Q: What does r²SCAN+rVV10 shifted to the HSE06 gap give for As1 Br1 F6 Pd1 (P1, No. 1)?
A: The refractive index at 589 nm (along a) is 0.64, the refractive index at 589 nm (at 24° from b) is 1.65 and the refractive index at 589 nm (at 32° from c) is 1.75.

Q: What does r²SCAN+U shifted to the HSE06 gap give for Cd2 Ni1 O6 Pa1 (C2/m, No. 12)?
A: The refractive index at 589 nm (at 48° from a) is 2.27, the refractive index at 589 nm (along b) is 2.47 and the refractive index at 589 nm (at 17° from c) is 2.53.

Q: What does r²SCAN+rVV10 shifted to the HSE06 gap give for C14H19ClO (P21/m)?
A: The refractive index at 589 nm (along b) is 1.56, the refractive index at 589 nm (at 39° from c) is 1.74 and the refractive index at 589 nm (at 28° from a) is 1.89.

Task: estimate the r²SCAN+rVV10 shifted to the HSE06 gap result for In2ZrCl5F (I4mm).
Answer: refractive index at 589 nm (across c) 2.11 and refractive index at 589 nm (along c) 2.10

Q: What does r²SCAN+U+rVV10 shifted to the HSE06 gap give for F3 Fe1 (R3̄, No. 148)?
A: The refractive index at 589 nm (across c) is 1.59 and the refractive index at 589 nm (along c) is 1.51.
In experiments on F3 Fe1 (R-3c), the refractive index is 1.541 (at 589 nm, in the basal plane) and the refractive index is 1.552 (at 589 nm, along c).

Q: What does r²SCAN shifted to the HSE06 gap give for double perovskite Sr₂EuSbO₆?
A: The refractive index at 589 nm (nearly perpendicular to the ab plane) is 1.85, the refractive index at 589 nm (at 4° from a) is 1.86 and the refractive index at 589 nm (along b) is 1.87.

Q: What does r²SCAN+rVV10 shifted to the HSE06 gap give for C20H16N2O8 (P-1)?
A: The refractive index at 589 nm (at 49° from c) is 1.66, the refractive index at 589 nm (at 47° from a) is 1.98 and the refractive index at 589 nm (at 32° from b) is 2.25.

Q: What does r²SCAN shifted to the HSE06 gap with spin–orbit coupling give for Ca2 Np1 O6 Rb1 (R3, No. 146)?
A: The refractive index at 589 nm (across c) is 1.99 and the refractive index at 589 nm (along c) is 1.96.